Computed values

When Tl3SeO4F (I4/mcm, #140) is calculated with DFT-r2SCAN, the V/N is 18.7 Å³ per atom. We ran SevenNet-0 (machine-learned potential) on VCoNiSi3 (R3m) and found that its V/N is 13.4 Å³ per atom. When Pd5Al (Cmmm) is calculated with DFT-HSE06, the V/N is 14.6 Å³ per atom. We ran GFN1-xTB (tight binding) on TaNb6 (I4/mmm, #139) and found that its V/N is 18.8 Å³ per atom.